RPBE on r2SCAN+rVV10 geometries run on single yttrium atom on free-standing graphene with a divacancy whose 4 rim atoms alternate N, O, N, ... (remark: not checked against measurements; leaving the opening costs more) finished: penetration barrier through the sheet from the landing site = 2.04 eV
rev-vdW-DF2 on r2SCAN+rVV10 geometries run on one iridium atom on an unsupported, defect-free monolayer of 1H-MoS2 (remark: not checked against measurements) finished: penetration barrier through the sheet from the landing site = 3.19 eV
RPBE on r2SCAN+rVV10 geometries run on single Ta atom on freestanding 1H-WSe2 monolayer with an Se divacancy formed by removing the top and bottom Se atoms of one column (remark: not checked against measurements; leaving the opening costs more) finished: penetration barrier through the sheet from the landing site = 2.38 eV
r2SCAN+rVV10 run on one Ir atom on free-standing monolayer graphene with a pore from four removed atoms (one C and its three nearest neighbours) edged by 6 atoms each bearing one H (remark: not checked against measurements; a trap on the path costs more to leave; leaving the opening costs more) finished: penetration barrier through the sheet from the landing site = 1.36 eV
HSE06+rVV10 on r2SCAN+rVV10 geometries run on one Fe atom on a substrate-free 1H-MoSe2 single layer with an isolated Se vacancy in the upper atomic plane of Se (remark: not checked against measurements) finished: activation energy for passing through the sheet from above, starting from the landing site = 2.44 eV, Ea for penetration of the sheet from below, from the landing site = 0.40 eV
RPBE on r2SCAN+rVV10 geometries run on single Al atom adsorbed on a free-standing 1H-MoS2 monolayer containing one substitutional Re at one Mo site (remark: not checked against measurements) finished: penetration barrier through the sheet from the landing site = 2.96 eV
HSE06+rVV10 on r2SCAN+rVV10 geometries run on one Zr atom on a free-standing graphene membrane with a F-terminated nanopore made by removing one six-membered ring, with 6 rim atoms bearing one F each (remark: not checked against measurements; a trap on the path costs more to leave) finished: penetration barrier through the sheet from the landing site = 0.60 eV
HSE06+rVV10 on r2SCAN+rVV10 geometries run on isolated Fe atom on substrate-free 1T-TiS2 single layer with a cross-layer S vacancy pair on nearest-neighbour top and bottom sites (remark: not checked against measurements; the empty opening is metastable; a trap on the path costs more to leave) finished: penetration barrier through the sheet from the landing site = 0.95 eV